compound, symmetry, case, method, remark, result
IrLa2Pt3Si4, P-4m2, "gallium atom occupying a platinum lattice site (Ga_Pt) (4-fold site), 1 out of 12", DFT (r2SCAN), -, N(E) within ~0.4 eV of EF 0.440 states/eV per atom
Au3Pd2Sn2, C2/m, "(110)-oriented surface, t_film = 9.8 Å", vdW-DF3-opt2, doubtful: it includes the strain energy of another functional's geometry, surface energy per unit area 0.97 J/m²